Calculated properties

HSE06 predicts that a vacancy of B next to a vacancy of N in h-BN in P63/mmc (at the measured lattice, charge -1, spin 1/2, about C2v symmetry, nucleus: B with 3 N at 1.44 to 1.47 Å, 3.81 Å from the atom with the most spin, mean of 2 alike) (remark: in a test radical the isotropic part was over 25% off the all-electron value) has a boron-11 hyperfine tensor eigenvalue closest to zero of 5.00 MHz, a middle ¹¹B hyperfine tensor eigenvalue (ordered by magnitude) of 5.17 MHz, a ¹¹B principal hyperfine component A_zz (largest in magnitude) of 7.25 MHz and a core contribution to A_iso(¹¹B) of -0.23 MHz.

HSE06 predicts that the point defect B_i in zinc-blende SiGe in F-43m (an ordered alloy, charge 0, spin 1/2, about Cs symmetry, nucleus: B with 2 Si at 1.95 to 1.96 Å and 1 Ge at 1.98 Å, part of the defect, 1.98 Å from the atom with the most spin) (remark: this charge is never the stable one; rough, as it's sensitive to the k-mesh; in a test radical the isotropic part was over 25% off the all-electron value) has a boron-11 hyperfine tensor eigenvalue closest to zero of -0.74 MHz, a middle ¹¹B hyperfine tensor eigenvalue (ordered by magnitude) of -1.65 MHz, a ¹¹B principal hyperfine component A_zz (largest in magnitude) of 3.61 MHz and a core contribution to A_iso(¹¹B) of -0.86 MHz.